DFT results

r2SCAN meta-GGA gives TiW₂Mn (space group #129) an energy above the convex hull of 95 meV/atom. r2SCAN meta-GGA gives Pd₈AuP₂ (space group #12) an EFG V_zz (Au) of -2.06 ×10²¹ V/m², an Au quadrupolar asymmetry parameter η_Q of 0.34, a size of the Au NMR quadrupolar coupling C_Q of 27.3 MHz and a maximum gold nuclear quadrupole resonance (NQR) frequency of 13.9 MHz. r2SCAN+U gives Zn₂NiV₃O₈ (space group #5) a single-axis rms displacement u_rms (Zn, 298 K) of 0.074 Å, a single-axis rms displacement u_rms (Ni, 298 K) of 0.067 Å, a single-axis rms displacement u_rms (V, 298 K) of 0.066 Å and a single-axis rms displacement u_rms (O, 298 K) of 0.072 Å. r2SCAN+rVV10 gives Y₆PtGe₂Se₃ (space group #12) a D(E_F) of 0.35 per eV per atom and a bare Sommerfeld coefficient of 9.8 mJ/(mol K²). r2SCAN+SOC predicts that V5PdPt4 (space group P4/mmm) has a magnetocrystalline anisotropy constant of -1.67 MJ/m³ and a MAE of -0.30 meV per magnetic atom. r2SCAN+rVV10 with HSE06 band edges gives Fm3̄m PbS(111) with a P6₃/mmc InSe(0001) overlayer (remark: this method missed its lab check) a CBO (InSe relative to PbS) of -0.36 eV. r2SCAN+SOC gives Cu₂MnGaS₄ (space group #121) a magnetocrystalline anisotropy constant of -0.22 MJ/m³ and a MAE of -0.21 meV per magnetic atom. r2SCAN+SOC gives Rh₃Pt₅ (space group #123) a magnetocrystalline anisotropy constant of 1.30 MJ/m³, a MAE of 0.32 meV per magnetic atom, a μ₀H_a of 15 T, a dimensionless magnetic hardness (κ) of 5.99 and a BH_max limit of 9 kJ/m³. r2SCAN meta-GGA gives a neutral missing Ag atom in Pd₅AgP (space group #123) (at the Ag-rich extreme) a defect formation energy without geometry optimisation of 1.62 eV. HSE06+SOC gives Hg2GeSiAs4 (space group I-4) a thermopower of the undoped material at 300 K assuming DOS-proportional scattering of -178 uV/K, a thermopower of the undoped material at 600 K assuming DOS-proportional scattering of -87 uV/K and a thermopower of the undoped material at 900 K assuming DOS-proportional scattering of -60 uV/K. HSE06+SOC gives CaBi₂O₄ (space group #74) an intrinsic S_bb(900 K) of 30 uV/K. r2SCAN+rVV10 with HSE06 band edges predicts that a Fm3̄m YH₂(110)/Pnna BiNbO₄(010) stack (remark: this method failed a lab check: a barrier's change between two metals on one substrate) has an electron injection barrier of 0.77 eV.